Simulation summary

- ZnAlAsSe [#160]: r2SCAN+rVV10 computed band gap 2.00 eV
- Cu6AuGe [#187]: DFT (r2SCAN) incompressibility 152 GPa
- YbVO3 [Pnma]: hybrid DFT (HSE06) computed band gap 1.36 eV
- Pb2WO5 [#12], (11-1) surface: DFT (r2SCAN) E_surf 0.29 J m⁻²
- Ti4Cu2In5 [#10], (10-2) surface: DFT (r2SCAN) WF 4.35 eV
- ThPt2Zn4 [#139]: DFT (r2SCAN) volume per atom 16.6 Å3/atom
- Mg5Tc2 [#139]: DFT (r2SCAN) E_f 0.01 eV/atom
- ScV2O4 [#141]: DFT (r2SCAN) mass density 4.45 g/cm^3, energy above the convex hull of competing phases 34 meV atom⁻¹, atomisation energy per atom 6.48 eV/atom, density of states at the Fermi level 0.15 per eV per atom